Simulation summary

HSE06 run on rutile GeO2 in P42/mnm, As on Ge's site next to a vacancy of O, charge 0, spin 1/2, about Cs symmetry, nucleus: Ge with 5 O at 1.87 to 1.96 Å, with the most spin (remark: this charge is never the stable one) finished: e²qQ/h of ⁷³Ge = 28.8 MHz, asymmetry of the EFG tensor = 0.71, net spin within the atom's Voronoi cell = 0.405 electrons, atomic s spin population ρs (PAW sphere) = 0.197 electrons, p-orbital spin population in the atom's PAW sphere = 0.102 electrons, atomic d spin population ρd (PAW sphere) = 0.011 electrons